an extra Ir atom in amorphous Ga2O3, charge +2, Fermi level at mid-gap, mean over cells' lowest sites
functional: DD-PBE0 on r²SCAN geometries
remark: not checked against measurements; a learned potential made the glass; charge or spin leaves the guest in some cells; an electronic state is unsure; the glass settled further in some cells
solution energy (against a free Ir atom): -5.57 eV

an extra Zn atom in amorphous Ta40W35Si25, relaxed from the largest voids, mean over sites
functional: r2SCAN meta-GGA
remark: not checked against measurements; a learned potential made the glass; the glass settled further at some sites
solution energy (against bulk Zn): 0.78 eV

ScAl in Pm-3m, Cr on Sc's site
functional: PBEsol on r²SCAN geometries
remark: not checked against measurements
solution energy (against bulk Cr and bulk Sc): 1.66 eV

Ni2Al3 in P-3m1, interstitial Ar, most stable site, Ar next to 4 Al and 1 Ni, host Al/Ni displaced off the lattice sites, Ar taken from Ar gas
functional: PBEsol on rescaled r²SCAN geometries
remark: not checked against measurements
solution energy (without zero-point energy): 6.21 eV
solution energy (with zero-point energy from r2SCAN): 6.25 eV

NbAl₃ in I4/mmm, no. 139, Co_Al, lowest-energy inequivalent site
functional: r2SCAN meta-GGA
remark: not checked against measurements
solution energy (against bulk Co and bulk Al): 1.11 eV

NbN in P6̄m2, no. 187, Sn_N, Δμ_i ≤ 0 and vacancy E_f ≥ 0 as the only bounds on the rich limits, no limits from other compounds
functional: RPBE on r²SCAN geometries
remark: not checked against measurements
solution energy (Nb-rich, Sn from bulk Sn): 8.41 eV
solution energy (N-rich, Sn from bulk Sn): 10.32 eV

VN in P6̄m2, no. 187, Mg_V
functional: optB86b-vdW on r²SCAN geometries
remark: not checked against measurements; a structure wasn't relaxed in its final electronic state
solution energy (against bulk Mg and bulk V): 3.16 eV

WSi₂ in I4/mmm, no. 139, vanadium-on-Si substitution
functional: RPBE on r²SCAN geometries
remark: not checked against measurements; may not be converged with the cell's size
solution energy (against bulk V and bulk Si): 1.75 eV